Simulation summary

baddeleyite (zirconium dioxide), interstitial fluorine adjacent to a fluorine substitutional on oxygen, charge -1, spin 1/2, on the O site with 3 Zr at a mean 2.09 Å, about C1 symmetry, nucleus: Zr with 6 O at 2.13 to 2.30 Å and 2 F at 2.31 to 2.52 Å, with the most spin
functional: r2SCAN on HSE06 geometries
remark: hardly checked against measurements for such a metal; much of the isotropic part may be the PAW potential's error; the isotropic part is numerically unsure by about 3 MHz; the orbital term is left out, and may be large; the isotropic part lacks core polarization; in a test radical the isotropic part was over 25% off the all-electron value
isotropic ⁹¹Zr hyperfine coupling a: 87.0 MHz

HZO (HfZrO$_4$) [Pc, monoclinic], titanium substitutional on hafnium adjacent to a lanthanum substitutional on zirconium, polar orthorhombic phase, Hf and Zr in alternate (001) planes, charge 0, spin 1/2, about C1 symmetry, nucleus: Zr with 7 O at 2.03 to 2.29 Å, 2.17 Å from the atom with the most spin
functional: PBEsol on HSE06 geometries
remark: a lower, rearranged state exists; the isotropic part is numerically unsure by about 3 MHz; the isotropic part lacks core polarization
isotropic ⁹¹Zr hyperfine coupling a: 9.20 MHz